First-principles data

| formula | space group | system | theory | remark | result |
|---|---|---|---|---|---|
| Nb5Zn | P-62m | - | OFR2 | - | formation energy 0.2 eV/atom |
| MgHgC₄N₄S₄ | I4̄ | - | HSE06 | - | computed band gap 3.6 eV |
| Zr2CuZn6 | P6/mmm | - | PET-OMAD-S (machine-learned potential) | - | lowest optical phonon at the zone centre (negative if imaginary) 48.51 cm⁻¹ |
| TaRu₅Si₄ | P4/mmm | (110) in-plane biaxial strain of +1.5% | LDA | - | density of states within about 0.2 eV of the Fermi level 0.379 states/eV per atom; mean in-plane stress, positive in tension 5.661 GPa |
| Zr₂Ti₃Ir | R3̄m | - | revTPSS | doubtful: it includes the strain energy of another functional's geometry | formation energy -0.4 eV/atom |
| LiZrNO | Pmmn | - | PBEsol | - | formation energy -2.2 eV/atom |
| ZrCr₂SiC₄ | P3m1 | - | PBEsol | - | volume 11 Å³/atom |
| Cd₂Hg₃Zn₃S₈ | P3m1 | - | vdW-DF-cx | doubtful: it includes the strain energy of another functional's geometry | formation energy -0.5 eV/atom |
| Nb₃V₂Cr | P2/m | - | HSE06 | - | computed band gap 0.0 eV |
| La2Rh2Ag | P2/m | +2.4% biaxial strain in the (001) plane | PET-MAD-S 1.6 (machine-learned potential) | - | lowest optical phonon at the zone centre (negative if imaginary) 48.60 cm⁻¹ |
| La₃Fe₆SiGe₂ | C2/m | - | r2SCAN | - | mean distance from Si to its 6 nearest neighbours 2.394 Å; mean distance from Ge to its 6 nearest neighbours 2.445 Å |
| MgCuAl | I4mm | - | PET-MAD-S 1.6 (machine-learned potential) | - | formation energy -0.1 eV/atom |